Task: estimate the DD-PBE0 on r2SCAN geometries result for a single interstitial Rh atom in a-HfO2 (charge state q = -1, electron chemical potential at midgap, average over the cells' most stable sites) (remark: not checked against measurements; a learned potential made the glass; the glass settled further in some cells).
Answer: dissolution energy with respect to a free Rh atom -1.35 eV

Task: estimate the HISS result for Ta substituting for Si in 4H-CSi (Si(k) site, total magnetization 0 μ_B (q = +1) and 1 μ_B (q = 0)) (remark: this method missed its lab check).
Answer: (+/0) CTL above the VBM 2.78 eV and (+/0) CTL below the CBM 0.90 eV

Q: What does HSE06+D3(BJ) give for a regular B-N bond near the interface of h-BN on monolayer MoS2 (1.8 Å into the h-BN from interface 1, total charge 0, reaction: among the atoms of B-N + H2, a step that breaks H-H and forms B-H and N-H) (remark: one path at one site in one model; an end point may not be fully relaxed; may include a change elsewhere in the stack; not checked against measurements)?
A: The energy of reaction (final minus initial state) is 1.18 eV.

Q: What does rev-vdW-DF2//r2SCAN+rVV10 give for Mo(CO)6 adsorbed on a full inhibitor layer of butylphosphonic acid (bound by BuPO3H2 + OH* → PC4H10O3* + H2O; 3.4 per nm²), less one molecule per cell, on amorphous SiO2 with 4.1 OH per nm² (1.45 nm² cell) (remark: not checked against measurements; one patch of a glass that a learned potential made; the slab has a lower form)?
A: The molecular ΔE_ads (negative for binding) is -0.77 eV.

Q: What does r2SCAN+rVV10 give for 4-layer MoSe2 with AbA CaC AbA BaB stacking (anion positions in capital letters, lowest atomic plane first) (remark: not checked against measurements)?
A: The interlayer binding energy per van der Waals gap is 21.84 meV/Å^2, the potential step ΔV (upper minus lower vacuum) is -0.8 mV and the out-of-plane 2D polarization (positive upward) is -0.007 pC/m.

Task: estimate the RPBE//r2SCAN+rVV10 result for the reaction Mo(PhEt)2 → C16H19Mo* + H* (by C-H scission, on the surface's metal atoms; Mo(PhEt)2 = bis(ethylbenzene)molybdenum) on bare TiN(100) (1.16 nm² cell) (remark: r2SCAN+rVV10 missed its lab check on barriers; a structure isn't fully relaxed; crowded by its periodic images).
Answer: energy of the transition state with respect to the separated reactants 2.39 eV

Task: estimate the r2SCAN result for a Ga atom (bonded to 5 O at 1.84 to 2.08 Å) in amorphous InGaZnO4 of low density (4.75 g/cm³) (defect-free, quenched sample 7) (remark: such values missed their lab check; a learned potential made the glass).
Answer: C_Q (e²qQ/h) of ⁷¹Ga 14.5 MHz and electric field gradient asymmetry parameter 0.63

Task: estimate the r2SCAN result for a Zn atom (bonded to 4 O at 1.92 to 2.10 Å) in amorphous indium zinc oxide with an atomic In:Zn ratio of 1:2 (defect-free, melt-quenched sample 2) (remark: such values missed their lab check; a learned potential made the glass).
Answer: C_Q (e²qQ/h) of ⁶⁷Zn 25.0 MHz and electric field gradient asymmetry parameter 0.89

Task: estimate the B3LYP-D4/C-PCM result for the third intermediate in the aqueous cleavage of the Si-N bond of Si(NH2)2F-NH2 (a cluster model of silicon nitride) by F⁻ (3 further explicit waters, etchant at 1 mol/L, associative path; at this point: adduct).
Answer: Si-N bond distance (bond to the leaving group) 2.029 Å, new Si–O bond length 1.667 Å and angle between the newly formed bond and the leaving-group bond 87 deg

Q: What does RPBE//rev-vdW-DF2 give for the step from Ir(CH2CHCH2)* + H* to Ir* + CH3CHCH2* on the IrSi(011) slab terminated by silicon (axes chosen so that c > a > b) (remark: this method puts whole depositions too far uphill)?
A: The surface reaction energy ΔE, each adsorbate in its own cell is 1.01 eV.

Task: estimate the rev-vdW-DF2 result for the reaction Co(CO)4(g) + 2 SiH3N(CH3)2(g) → CoSi2(s) + 2 HN(CH3)2(g) + 4 CO(g) + 2 H2(g) (remark: this method missed its lab check, putting depositions too far uphill).
Answer: reaction energy without zero-point or thermal corrections 1.11 eV, Gibbs free energy of reaction at 200 °C and 1 bar partial pressure of each gas -1.90 eV, Gibbs free energy of reaction at 300 °C and 1 bar partial pressure of each gas -2.49 eV and Gibbs free energy of reaction at 400 °C and 1 bar partial pressure of each gas -3.08 eV

Task: estimate the r2SCAN+rVV10//rev-vdW-DF2 result for the reaction Ir(CH2CHCHCH2)(Cp)* + O* → Ir(CH2CHCCH2)(Cp)* + OH* on Ir(111) (remark: this method puts whole depositions too far uphill).
Answer: surface reaction energy ΔE, each adsorbate in its own cell -3.17 eV

Q: What does r2SCAN+rVV10 give for one Cu atom on free-standing monolayer 1H-WSe2 with one Se vacancy in the upper face (at the transition state for passing through) (remark: the path crosses beside the opening)?
A: The signed height from the midplane of the layer, positive above is -0.01 Å, the Cu Bader charge is 0.10 e, the m_Hirshfeld(Cu) is 0.03 Bohr magnetons, the total magnetic moment is 1 Bohr magnetons, the r_min(Cu–W) is 2.31 Å and the r_min(Cu–Se) is 2.46 Å.

Task: estimate the PBEsol ΔSCF on r2SCAN+rVV10 geometries result for an F atom (bonded to C; F-C 1.35 Å; one of 2 alike) of intact adsorbed hexafluorobutadiene on bare C54-TiSi2(001) (coverage 0.64 per nm²) (remark: not checked against measurements; the thin slab distorts; the surface is metastable, as it has a lower form; at best metastable, as a reacted form is lower).
Answer: F 1s binding energy shift relative to F bonded to C in gas-phase C4F6 (1.31 Å from its heavy neighbor), with the adsorbate-free surface's work function added -3.74 eV

Task: estimate the HSE06 result for interstitial Pd in ZrO2 [Pca21] (remark: a further charge may be stable; a lower state may be missing; this method missed its lab check).
Answer: highest stable defect charge state 4 e and q_min (lowest stable charge state) 0.00 e

Q: What does PBE0-D3(BJ)//ωB97X-D3(BJ) give for the gas-phase dissociative electron attachment e⁻ + ZnCl(hfac) → ZnCl + hfac⁻ (hfac: hexafluoroacetylacetonato) (remark: not checked against measurements)?
A: The thermodynamic energy threshold E_thr at 0 K is 0.18 eV.

Task: estimate the LAK on r2SCAN geometries result for an O atom (bonded to 1 In and 3 Zn; 3.17 Å from the defect) at an O vacancy holding two H (charge 0; as two H on metals; the missing O was bonded to 2 In and 1 Ga; nearest metals In at 1.8 Å, Ga at 2.1 Å, In at 2.4 Å, Ga at 3.1 Å and Zn at 3.4 Å) in amorphous In-Ga-Zn oxide (In:Ga:Zn = 3:1:2) (remark: such values missed their lab check; a learned potential made the glass; includes a lasting rearrangement of the glass).
Answer: ¹⁷O quadrupole coupling constant (C_Q) 2.77 MHz

Task: estimate the r2SCAN result for an In atom (neighbours O at 2.07, 2.08, 2.12 and 2.25 Å; nearest metal Ga at 2.96 Å; 2.14 Å from the defect) with the most spin in its sphere at an O vacancy (charge +1; the missing O was bonded to 2 In and 1 Ga; nearest metals Ga at 1.8 Å, In at 2.1 Å, In at 2.4 Å, In at 2.8 Å and Ga at 3.4 Å) in amorphous 2:1:1 indium-gallium-zinc oxide (remark: not checked against measurements; a learned potential made the glass; this method's Ga and In couplings were 30 to 70% too small in two measured radicals; the isotropic part lacks core polarization; this form is never the stable one in HSE06).
Answer: ¹¹⁵In isotropic hyperfine coupling constant 1931 MHz, smallest-magnitude principal value of the ¹¹⁵In hyperfine tensor 1860 MHz, ¹¹⁵In hyperfine interaction along the principal axis of second-strongest coupling 1864 MHz and principal hyperfine parameter A_ii of ¹¹⁵In (largest in magnitude) 2070 MHz

Task: estimate the r2SCAN result for H_i defect in amorphous In-Ga-Zn oxide, cation ratio In:Ga:Zn = 1:3:2 (charge: 0, H–Zn bond: 1.85 Å, nearest O to H: 2.33 Å) (remark: a learned potential made the glass).
Answer: q_Bader(H) -0.09 e

Task: estimate the scalar-relativistic ωB97M-V result for an isolated pair of neutral S and Au atoms (lowest electronic state found, head-on collision, by centre-of-mass energy) (remark: not checked against measurements).
Answer: distance of closest approach at 1 eV 1.733 Å, distance of closest approach at 3 eV 1.661 Å, distance of closest approach at 10 eV 1.510 Å, distance of closest approach at 30 eV 1.311 Å, distance of closest approach at 100 eV 1.060 Å and distance of closest approach at 300 eV 0.835 Å

Task: estimate the LAK + Boltzmann transport with a constant relaxation time result for Pt5Al3 [Pbam] (r2SCAN structure, axes c < a < b) (remark: the same calculation in r2SCAN missed its lab check on Hall coefficients for a constant mean free path).
Answer: ordinary Hall coefficient R_0 at 295 K in a weak field parallel to a (negative for electron-like carriers) -7.51 ×10⁻¹⁰ m³/C, ordinary Hall coefficient for B ∥ b and ω_cτ ≪ 1 at 295 K (R_H < 0 for electrons) -2.17 ×10⁻¹⁰ m³/C, ordinary weak-field Hall coefficient at 295 K with the field along the c axis (negative for electron-like carriers) -2.04 ×10⁻¹⁰ m³/C and ordinary R_H at 295 K (low-field limit, directional average, negative if electron-like) -3.90 ×10⁻¹⁰ m³/C

Q: What does r2SCAN+rVV10 give for a N3≡Si• dangling bond near the Si3N4/Al0.25Ga0.75N polar-face interfaces (5.1 Å into the amorphous Si3N4 from interface 2, the N face, (000-1), of Al0.25Ga0.75N against Si3N4, total charge 0, reaction: Si• + H2 → Si-H + H) (remark: one path at one site in one model; not checked against measurements)?
A: The IS energy referenced to the separated reactants, neutral dangling bond and gas-phase H2 is 0.24 eV, the transition-state energy relative to the isolated neutral dangling bond and gas-phase H2 is 0.64 eV, the final-state energy relative to the isolated neutral dangling bond and gas-phase H2 is 0.51 eV and the energy of the separated products relative to the separated reactants is 0.61 eV.

Q: What does RPBE//rev-vdW-DF2 give for the reaction HCOOH* + Br* → HCOO* + HBr* on Mo(110) precovered with 5.3 Br per nm² (lateral cell area: 1.12 nm²) (remark: the layer rearranges into a higher form than its reference, and a lower one may exist)?
A: The activation barrier with respect to the separately adsorbed reactants is 1.19 eV, the reverse activation barrier from the separately adsorbed products is 0.51 eV and the ΔΔE_TS (covered − clean, each vs. gas phase) is 1.32 eV.

Q: What does optB88-vdW//rev-vdW-DF2 give for the reaction Rh(acac)3* → Rh(CH3C(O)CHC(CH2)O)(acac)2* + H* on Rh(111) precovered with 15.9 Si per nm² (1.57 nm² cell, acac: acetylacetonate) (remark: the same calculation in rev-vdW-DF2 missed its lab check on clean surfaces' barriers)?
A: The E_a from the adsorbed reactant is 1.62 eV, the reverse activation barrier from the separately adsorbed products is 3.04 eV and the transition-state energy relative to the gas-phase reactant is 0.77 eV.